{"compound": "cotunnite-type thorium disulphide", "method": "hybrid DFT (HSE06)", "computed band gap [eV]": 1.77}
{"compound": "orthorhombic BaBr2", "space_group": "Pnma", "method": "r2SCAN+D3", "computed band gap [eV]": 4.75}